According to HSE06, NaGaSe<sub>2</sub> (I-42d) has a formation energy of -1.0 eV per atom.

According to SevenNet-l3i5+D3(BJ) (machine-learned potential), YCd<sub>2</sub>PO<sub>6</sub> (R-3) has a formation energy of -2.0 eV per atom.

At the PET-MAD-S 1.6 (machine-learned potential) level, ordered CdS<sub>0.25</sub>Se<sub>0.25</sub>Te<sub>0.5</sub> (R3m) shows a formation energy of -0.7 eV per atom.

At the GAM level, Fe<sub>4</sub>Ir (I4/m) shows a formation energy of -0.1 eV per atom.